According to r²SCAN, FKO$_2$Se [No. 11] has a minimum optical phonon frequency ω$_{min}$ at the Γ point (imaginary modes negative) of 47.55 cm-1. At the GGA-PBEsol level, H$_2$HfTe [No. 160] shows an elastic constant C$_{44}$ of 46.51 GPa, a Poisson's ratio ν$_H$ in the Hill approximation of 0.228, a longitudinal acoustic velocity (polycrystalline average) of 4.447 km/s, a transverse wave speed c$_T$ in a polycrystalline solid of 2.640 km/s and a Debye temperature (elastic) of 367.2 K. According to GGA-PBEsol, Cl$_5$Cs$_2$OTa [No. 107] has a ΔH$_f$ of -2.0 eV per atom. At the GGA-PBEsol level, In2Ga2S2TeSe [Pm] (remark: doubtful) shows an a of 4.692 Å. At the LDA level, AgHf$_5$ [No. 123] shows a ΔH$_f$ of 0.0 eV per atom. According to GGA-PBEsol, AsBi$_3$Ga$_3$In [No. 160] has a B$_0$ of 43 GPa. At the GGA-PBEsol level, Al$_2$Cu$_2$SeTe$_3$ [No. 5] shows a ΔH$_f$ of -0.4 eV per atom. According to HSE06, MoRh2Al [P4/mmm] has an electronic DOS in a window of about ±0.2 eV centered on the Fermi energy of 0.230 states/eV per atom, an average v$_F$ of 7.993 10⁵ m/s, a G$_{Hill}$ of 156.9 GPa, a Young's modulus (Voigt–Reuss–Hill average) of 392.4 GPa, an elastic constant C$_{11}$ of 519.0 GPa and an elastic constant C$_{12}$ of 103.0 GPa. At the r²SCAN level, AlC$_3$Ga$_2$Zr$_6$ [No. 12] shows a calculated band-gap energy of 0.0 eV. According to MS-B86bl, In3AlN3Sb [Cm] has an electronic DOS in a window of about ±0.2 eV centered on the Fermi energy of 0.049 states/eV per atom. At the rMS-RPBEl level, CdNiPbRh [No. 216] shows a volume of 17 Å³ per atom. At the HSE06 level, MgYCo4 [F-43m] (remark: doubtful) shows a ΔH$_f$ of -0.2 eV per atom.